First-principles data

At the DD-PBE0 on HSE06 geometries level, a pair made of germanium on the lanthanum site and yttrium on the lanthanum site in hexagonal lanthanum oxide (charge 0, spin 1/2, about Cs symmetry, nucleus: La with 7 O at 2.37 to 2.83 Å, 3.87 Å from the atom with the most spin, mean of 2 alike) (remark: this charge is never the stable one; the isotropic part lacks core polarization) shows an A$_{iso}$(¹³⁹La) of 7.92 MHz and an axial component T of the ¹³⁹La A-tensor (A∥ = a$_{iso}$ + 2T) of 1.17 MHz.